First-principles data

gas-phase dissociation TiCp(OH)2⁺ → TiCp(OH)⁺ + OH
functional: ωB97M-V//ωB97X-D3(BJ)
remark: not checked against measurements
D(0 K): 4.03 eV

gas-phase dissociation Fe(CO)3(NCMe)⁺ → Fe(CO)2(NCMe)⁺ + CO, NCMe: acetonitrile
functional: ωB97M-V//ωB97X-D3(BJ)
remark: not checked against measurements; far from the other functionals; a ground state's spin is unsure
D(0 K): 0.97 eV

gas-phase dissociation Mg(OEt)⁻ → Mg + OEt⁻
functional: ωB97M-V//ωB97X-D3(BJ)
remark: not checked against measurements
D(0 K): 1.93 eV

gas-phase unimolecular decomposition of the Fe(CO)₃(NH₃) cation to the Fe(CO)₃ cation and neutral NH₃
functional: ωB97M-V//ωB97X-D3(BJ)
remark: not checked against measurements; far from the other functionals; a ground state's spin is unsure
D(0 K): 1.75 eV

gas-phase dissociation 2-C5F8⁻ → CF3CF2CCCF2⁻ + F, parent molecule: octafluoro-2-pentyne
functional: ωB97M-V//ωB97X-D3(BJ)
remark: not checked against measurements
D(0 K): 3.57 eV

unimolecular gas-phase decomposition of the rearranged SrI₂ monocation to SrI + I⁺
functional: ωB97M-V//ωB97X-D3(BJ)
remark: not checked against measurements
D(0 K): 5.81 eV

gas-phase dissociation IrCp(CO)(CNMe)⁺ → Ir(CO)(CNMe) + Cp⁺, CNMe: methyl isocyanide
functional: ωB97M-V//ωB97X-D3(BJ)
remark: not checked against measurements
D(0 K): 5.62 eV

gas-phase dissociation SiF3(NHMe)⁻ → SiF3⁻ + NHMe
functional: ωB97M-V//ωB97X-D3(BJ)
remark: not checked against measurements; the ion is at best metastable; a dipole-bound anion wouldn't show in this basis
D(0 K): 1.47 eV

decomposition of gaseous AuCl(NH₃)⁻ (loosely associated fragments) into neutral Au(NH₃) and the Cl⁻ anion
functional: ωB97M-V//ωB97X-D3(BJ)
remark: not checked against measurements
D(0 K): 1.21 eV

gas-phase F-loss channel [AlFI]⁺ → [AlI]⁺ + F
functional: ωB97M-V//ωB97X-D3(BJ)
remark: not checked against measurements
D(0 K): 5.60 eV

anion dissociation (SiFBrI⁻ → SiFBr⁻ + I, gas phase)
functional: ωB97M-V//ωB97X-D3(BJ)
remark: not checked against measurements
D(0 K): 3.43 eV

the gas-phase dissociation SnCl2(NEtMe)⁻ → SnCl2 + NEtMe⁻
functional: ωB97M-V//ωB97X-D3(BJ)
remark: not checked against measurements
D(0 K): 3.56 eV

gas-phase dissociation tBuSH⁻ (in loosely held pieces) → CH3C(CH2)(CH3)SH + H⁻, parent molecule: tert-butanethiol
functional: ωB97M-V//ωB97X-D3(BJ)
remark: not checked against measurements; the ion is at best metastable
D(0 K): 3.00 eV

gas-phase dissociation AlH2(NEtMe2)⁺ → AlH2 + NEtMe2⁺
functional: ωB97M-V//ωB97X-D3(BJ)
remark: not checked against measurements
D(0 K): 3.83 eV

anion dissociation (GeF₂I₂⁻ → GeFI₂⁻ + F, gas phase)
functional: ωB97M-V//ωB97X-D3(BJ)
remark: not checked against measurements
D(0 K): 3.51 eV

the gas-phase dissociation SiClBrI⁺ → SiClBr⁺ + I
functional: ωB97M-V//ωB97X-D3(BJ)
remark: not checked against measurements
D(0 K): 3.18 eV